Relaxed structures from a DFT study of Ru at the Σ3 (112)[1-10] symmetric tilt grain boundary (coherent twin) in bcc W

They can include metastable forms and reference structures, such as a clean host or a free molecule. Learned potentials proposed many of the starting structures, and made any amorphous part.

A bicrystal and its third vector (RuW119), relaxed in r2SCAN:
120
Lattice="8.9633 0 0 4.4816 8.2333 -0.0123 0 -0.0391 26.0488" pbc="T T T"
W 4.479 0.483 0.001
W 8.963 0.483 0.001
W 4.481 3.227 0
W 8.961 3.227 0
W 4.479 5.972 0.001
W 8.963 5.972 0.001
W 2.239 2.289 1.372
W 6.721 2.286 1.372
W 6.721 5.032 1.372
W 11.203 5.029 1.372
W 6.721 7.776 1.375
W 11.203 7.777 1.373
W 4.481 1.378 2.634
W 8.962 1.378 2.634
W 4.481 4.122 2.635
W 8.961 4.122 2.635
W 4.48 6.866 2.632
W 8.963 6.866 2.632
W 2.239 0.447 3.931
W 6.721 0.446 3.932
W 2.239 3.191 3.934
W 6.721 3.191 3.932
W 6.721 5.936 3.934
W 11.203 5.937 3.934
W 4.48 2.28 5.222
W 8.962 2.28 5.222
W 4.482 5.024 5.221
W 8.96 5.024 5.221
W 4.48 7.77 5.22
W 8.962 7.77 5.22
W 2.239 1.37 6.52
W 6.721 1.37 6.517
W 6.721 4.115 6.517
W 11.203 4.112 6.522
W 6.721 6.856 6.516
W 11.203 6.857 6.517
W 4.477 0.457 7.819
W 8.965 0.457 7.819
W 4.479 3.205 7.818
W 8.963 3.205 7.818
W 4.479 5.948 7.815
W 8.963 5.948 7.815
W 2.239 2.282 9.107
W 6.721 2.295 9.092
W 6.721 5.04 9.109
W 11.203 5.041 9.109
W 6.721 7.778 9.091
W 11.203 7.782 9.103
W 4.486 1.363 10.4
W 8.956 1.363 10.4
W 4.478 4.102 10.399
W 8.965 4.102 10.399
W 4.501 6.858 10.407
W 8.941 6.858 10.407
W 6.721 0.445 11.643
Ru 2.239 0.492 11.596
W 2.239 3.203 11.66
W 6.721 3.193 11.666
W 6.721 5.935 11.669
W 11.203 5.945 11.664
W 4.453 2.211 13.006
W 8.989 2.211 13.006
W 4.481 4.961 13.029
W 8.961 4.961 13.029
W 4.48 7.687 13.037
W 8.962 7.687 13.037
W 2.239 0.373 14.314
W 6.721 0.386 14.376
W 2.239 3.141 14.393
W 6.721 3.113 14.387
W 6.721 5.865 14.395
W 11.203 5.865 14.394
W 4.469 1.293 15.644
W 8.973 1.293 15.644
W 4.482 6.788 15.642
W 8.96 6.788 15.642
W 4.481 4.034 15.653
W 8.961 4.034 15.653
W 2.239 2.211 16.936
W 6.721 2.217 16.947
W 6.721 4.964 16.949
W 6.721 7.707 16.942
W 11.203 7.712 16.943
W 11.203 4.968 16.951
W 4.48 0.387 18.231
W 8.962 0.387 18.231
W 4.48 3.132 18.235
W 8.962 3.132 18.235
W 4.478 5.877 18.235
W 8.964 5.877 18.235
W 2.239 1.298 19.529
W 6.721 1.297 19.529
W 2.239 4.04 19.53
W 6.721 4.042 19.531
W 6.721 6.787 19.527
W 11.203 6.788 19.532
W 4.481 2.208 20.829
W 8.961 2.208 20.829
W 4.481 4.954 20.829
W 8.961 4.954 20.829
W 4.48 7.699 20.828
W 8.962 7.699 20.828
W 2.239 0.375 22.115
W 6.721 0.374 22.117
W 2.239 3.121 22.116
W 6.721 3.12 22.116
W 6.721 5.865 22.115
W 11.203 5.865 22.114
W 4.48 1.307 23.415
W 8.962 1.307 23.415
W 4.48 4.051 23.416
W 8.962 4.051 23.416
W 4.481 6.794 23.416
W 8.961 6.794 23.416
W 2.239 2.215 24.676
W 6.721 2.216 24.678
W 6.721 4.96 24.677
W 11.203 4.961 24.678
W 6.721 7.705 24.677
W 11.203 7.706 24.675
